| Compound | Space group | Case | Method | Result |
|---|---|---|---|---|
| tetragonal Ni$_4$Fe | #87 | - | PBEsol+DMFT | maximum PM-phase persistent d-shell moment 2.454 μB; largest instantaneous d-electron local moment 2.706 μB |
| AgCuNiSn | P21/m | (010) surface, 4.3 Å film | PBEsol | WF 4.4 eV |
| monoclinic SnPt$_2$Sb$_3$ | #6 | neutral point defect V$_{Sb}$ (site 3 of 3), 24-atom simulation cell | r2SCAN | DOS within ~0.4 eV of E$_F$ 0.372 states/eV per atom |
| trigonal AlGaTeSe | #156 | neutral point defect V$_{Se}$ (site 1 of 4), 48-atom simulation cell, with respect to the elemental phases | r2SCAN+D3(BJ)-ATM | ΔE$_f$ 3.6 eV |
| cubic Cu$_7$P | #225 | neutral point defect H$_{i}$, 32-atom simulation cell | HSEsol | DOS within ~0.4 eV of E$_F$ 0.212 states/eV per atom |
| tetragonal NbTi$_4$HfN$_6$ | #99 | point defect Pb$_{Hf}$, 1/4 substitution | N12 | DOS within ~0.4 eV of E$_F$ 0.381 states/eV per atom |
| monoclinic AlGa$_3$In$_4$Sb$_8$ | #6 | neutral point defect V$_{Sb}$ (site 2 of 8), 32-atom simulation cell, with respect to the elemental phases | PBEsol | ΔE$_f$ 2.2 eV |
| rhombohedral Cu$_2$Pt$_2$Co | #160 | - | MACE-MPA-0 (machine-learned potential) | cell volume per atom 14 A^3/atom |